DFT results

| Crystal | System | Theory | Remark | Bonded C–H distance [Å] | Length of the C–C bond [Å] | Height h above the top non-H atom of the adsorbate-free slab [Å] |
|---|---|---|---|---|---|---|
| α-cristobalite SiO2(101) with 4.9 single silanols per nm² | C atom (in C6H18HfN3; bonded to 3 H and C; one of 2 alike) of the adsorbed product of the step O-Hf(NEtMe)3* + NH3 → O-Hf(NH2)(NEtMe)2* + HNEtMe (earlier: Hf(NEtMe)4 binds at O-H and loses NEtMe as HNEtMe), coverage 0.61 per nm² | r2SCAN+rVV10 | the product may have lower forms | 1.09 | 1.53 | 1.7 |